[r²SCAN] spinel cadmium gallate: bulk elastic modulus = 182 GPa
[r²SCAN] Al17Co7Ti6 (Fm-3m): bulk elastic modulus = 152 GPa
[r²SCAN] Sc6Se5 (C2/m): bulk elastic modulus = 78 GPa
[r²SCAN] Fe5GaAl4 (P4/mmm), no spin: bulk elastic modulus = 200 GPa
[r²SCAN] ErSi (Cmcm): bulk elastic modulus = 99 GPa
[r²SCAN] orthorhombic La2CoO4 (Cmce): bulk elastic modulus = 137 GPa
[r²SCAN] Ruddlesden-Popper Fe2Sr3O7: bulk elastic modulus = 141 GPa
[r²SCAN] TlAgO2 (R-3m): bulk elastic modulus = 105 GPa
[r²SCAN] CoFeLa (Imma): bulk elastic modulus = 86 GPa
[r²SCAN] Ni4Cd (I4/m): bulk elastic modulus = 166 GPa
[r2SCAN+U] Ni5Na4O10 (P-1): bulk elastic modulus = 122 GPa
[r²SCAN] GaZr3O (Cmcm): bulk elastic modulus = 152 GPa
[r2SCAN+U] MnMgNa2O4 (P2/m): bulk elastic modulus = 123 GPa
[r²SCAN] AlSr3Sb3 (Cmce): bulk elastic modulus = 37 GPa [observed: bulk modulus = 34.2 GPa (speed of sound)]
[r²SCAN] Ni5Si2 (Cccm): bulk elastic modulus = 220 GPa
[r2SCAN+rVV10] NaRhO2 (P63/mmc): bulk elastic modulus = 140 GPa
[r²SCAN] Al3Nd2Si (Pmm2): bulk elastic modulus = 76 GPa
[r²SCAN] Na2Sb4O7 (C2/c): bulk elastic modulus = 23 GPa
[r2SCAN+rVV10] IrRa2O5 (Pnma): bulk elastic modulus = 92 GPa
[r²SCAN] MnMg3Te4 (Pmn21): bulk elastic modulus = 38 GPa
[r²SCAN] FeIrO4 (Cmmm): bulk elastic modulus = 217 GPa
[r²SCAN] Ga3OsY2 (Cm): bulk elastic modulus = 92 GPa
[r²SCAN] Co2Gd3Ge4 (C2/m): bulk elastic modulus = 94 GPa
[r²SCAN] Ni2CaAs2 (I4/mmm): bulk elastic modulus = 93 GPa
[r²SCAN] SmHO (F-43m): bulk elastic modulus = 127 GPa
[r²SCAN] Sn2Zn2Sb3N (C2): bulk elastic modulus = 60 GPa
[r²SCAN] CuHfSiAs (P4/nmm): bulk elastic modulus = 136 GPa
[r²SCAN] NbRuO4 (C2/m): bulk elastic modulus = 222 GPa
[r²SCAN] Sr2BeO3 (C2/c): bulk elastic modulus = 86 GPa
[r2SCAN+rVV10] ZnLa2Sb4 (P-4m2): bulk elastic modulus = 62 GPa
[r²SCAN] MnSn (P6/mmm): bulk elastic modulus = 63 GPa
[r²SCAN] LiTlO2 (I41/amd): bulk elastic modulus = 86 GPa